According to r²SCAN, BaCuRuF7 (Cc) has a valence-band hole effective mass at an angle of 4° to the reciprocal axis c* of 28 m0 and a mh* along b of 44 m0.
According to r2SCAN+rVV10, CsTlNpSe3 (cesium thallium neptunium selenide) (#11) has a mh* along b of 1.5 m0, a hole effective mass mh* at 7° from [100] of 2.4 m0 and a valence-band hole effective mass at an angle of 7° to the reciprocal axis c* of 8.6 m0.
At the r²SCAN level, LiCeCuP2 (lithium cerium copper phosphide) (#156) shows a hole effective mass in the ab plane of 1.4 m0 and a hole effective mass along c of 1.9 m0.
According to r²SCAN, PbNbF6 (lead niobium fluoride) (#12) has a hole effective mass mh* at 5° from [100] of 7.1 m0, a valence-band hole effective mass at an angle of 5° to the reciprocal axis c* of 9.6 m0 and a mh* along b of 15 m0.
According to r²SCAN, Ca2LaSbO6 (#148) has a hole effective mass in the ab plane of 3.6 m0 and a hole effective mass along c of 4.8 m0.
At the r²SCAN level, Li3Ce2AgSe6 (C2/m) shows a hole effective mass at 5° from [101] of 0.90 m0, a mh* along b of 1.8 m0 and a hole effective mass at 4° from [10−1] of 5.3 m0.
According to r2SCAN+rVV10, Cs2MnAuSe4 (Amm2) has a mh* along b of 2.8 m0, an effective hole mass parallel to a of 4.3 m0 and a hole effective mass along c of 17 m0.
According to r2SCAN+rVV10, CsNaAgBr3 (cesium sodium silver bromide) (#11) has a mh* along b of 2.2 m0, a hole effective mass at 3° from [101] of 3.8 m0 and a hole effective mass at 2° from [10−1] of 33 m0.